First-principles data

Task: estimate the r²SCAN result for Mo6CsS12 (P-1).
Answer: calculated band gap 0.00 eV

Q: What does r²SCAN give for the (110) surface of K2Sn2O3 (P42/nnm)?
A: The surface energy is 0.53 J/m².

Task: estimate the r2SCAN+rVV10 result for SnCdF6 (P42/n).
Answer: hole self-trapping energy 1.38 eV and depth of the self-trapped hole's level 3.61 eV

Task: estimate the r2SCAN+rVV10 result for the (010) surface of TlBiO3 (Pca21).
Answer: ionization potential 4.92 eV

Q: What does r²SCAN give for MoK2O4 (C2/m)?
A: The electronic permittivity by r2SCAN is 2.65.

Q: What does PBEsol give for Zr6Sc6Sr2BaSb6S3 (Immm)?
A: The shear modulus is 38 GPa and the Young's modulus is 97 GPa.

Task: estimate the r²SCAN result for Nb2HfC3 (P63/mmc).
Answer: net moment 0.00 μB per atom

Task: estimate the r²SCAN result for the v_N^{0} defect in Ti5ScN3 (C2/m) (N-rich regime).
Answer: defect formation energy 4.80 eV

Q: What does r²SCAN give for Y2CaO4 (Fd-3m)?
A: The density is 4.23 g/cm³, the energy above competing phases is 56 meV/atom and the cohesive energy is 6.72 eV/atom.

Task: estimate the r²SCAN result for a (111)-oriented InHf3N surface (Pm-3m).
Answer: work function 4.47 eV

Q: What does the study of doping limits (r2SCAN, against HSE06's band edges) give for SnBaLi2Se4 (I-42m)?
A: The p-type doping limit above the valence-band top is 0.02 eV, the n-type doping limit below the conduction-band bottom is 0.55 eV and the higher doping limit is 0.55 eV.

Task: estimate the r²SCAN result for B2CS (I-42d).
Answer: density 3.09 g/cm³, energy above competing phases 75 meV/atom and cohesive energy 5.96 eV/atom

Q: What does HSE06 give for YLaO3 (Cm)?
A: The volume is 15.3 Å³ per atom.

Experiment gives ZrBaS3 (Pnma) a band gap of 1.73 eV (perovskite, direct, UV-Vis and photoluminescence).
Q: What does an optimally tuned hybrid with spin-orbit coupling give for perovskite ZrBaS3 (Pnma)?
A: The calculated band gap is 1.97 eV.

Q: What does HSE06 give for thortveitite-type Y2Si2O7?
A: The calculated band gap is 6.60 eV.

Q: What does r²SCAN give for ScAsSe (P4/nmm)?
A: The calculated band gap is 0.00 eV.